DFT results

crystal, space group, case, theory, remark, surface energy [J/m2]
antiperovskite Tm3InN (100), -, -, DFT-r2SCAN, -, 1.26
TiAuGa2, P4/mmm, (101) surface, DFT-r2SCAN, -, 1.35
cubic Mn (100), Im-3m, -, DFT-r2SCAN, -, 1.67
hexagonal V4SiN3 (10-11), P63/mmc, -, DFT-PBEsol, -, 1.67
rhombohedral MgZr2 (10-11), R-3m, -, r2SCAN+rVV10, -, 1.60
tetragonal Sc2PdIn8 (101), P4/mmm, -, DFT-r2SCAN, -, 0.78
tetragonal LaSnO (101), P4/nmm, -, r2SCAN+rVV10, -, 0.84
tetragonal Ta4FeGa (310), P4/mcc, -, DFT-r2SCAN, -, 2.80
W2B, I4/mcm, (211) surface, DFT-r2SCAN, -, 3.28
monoclinic Zr2PtSi2 (112), C2/m, -, DFT-r2SCAN, -, 1.86
orthorhombic BaTe2O6 (130), Cmcm, -, DFT-r2SCAN, -, 0.77
monoclinic CaFeF5 (011), P21/c, -, DFT-r2SCAN, -, 0.51
monoclinic HgSc2O4 (001), C2/m, -, DFT-r2SCAN, -, 0.55
tetragonal AgZnInSe3 (105), I-42d, -, r2SCAN+rVV10, -, 0.50
trigonal FeZrSbO6 (10-11), P312, -, DFT-r2SCAN, may be polar, 1.26
monoclinic Sr2Si5N8 (110), Cc, -, r2SCAN+rVV10, -, 1.85
rhombohedral Tb7NiI12 (11-20), R-3, -, DFT-r2SCAN, -, 0.12
Mg2Ge3O8, P63mc, (10-10) surface, DFT-r2SCAN, -, 1.31
rhombohedral YNbNi2Sn2 (10-14), R3m, NM calculation, DFT-r2SCAN, may be polar, 1.70
orthorhombic Hf6Zr3N (001), Cmc21, -, DFT-r2SCAN, -, 2.03
orthorhombic Y3Cu2Ga9 (001), Immm, -, DFT-r2SCAN, -, 1.15
orthorhombic Hf3Sn (010), Cmcm, -, DFT-r2SCAN, -, 1.57
orthorhombic CrSCl (001), Pmmn, -, r2SCAN+rVV10, -, 0.13
AgGa5S8, P-4, (102) surface, DFT-r2SCAN, -, 0.46